gas-phase reaction GaMe2I → GaMe2 + I; r²SCAN-D4//PBE0-D3(BJ) (remark: not checked against measurements); bond dissociation enthalpy at 298 K 325.4 kJ/mol
monoclinic hafnium oxide [P21/c], N–Li defect pair (N_O–Li_i), lowest-energy structure taken separately for each charge; DD-r²SCAN (remark: the pair may not be bound; not checked against measurements); relaxation volume (charge +3, Fermi level at the valence band top) 4.1 Å³; relaxation volume (charge +3, Fermi level at the conduction band bottom) 7.8 Å³